At the transition-state theory on HSE06-D3(BJ)//r²SCAN+rVV10 level, the reaction Si2H6(g) → Si2H5* + H* (dissociative adsorption; Si2H5 goes to the Si rest atom and H to the Si adatom) at an adatom and the nearest rest atom (bare Si and bare Si) on clean Si(111)-2x2, adatom model (cell cross-section 1.54 nm² parallel to the surface) (remark: r2SCAN+rVV10 missed its lab check on barriers; a lower path may exist) shows a log10 of the rate constant of crossing the barrier in s⁻¹ (from the adsorbed state, 800 °C) of 9.2 and a log10 of the rate constant of crossing the barrier in s⁻¹ (from the adsorbed state, 1000 °C) of 9.7.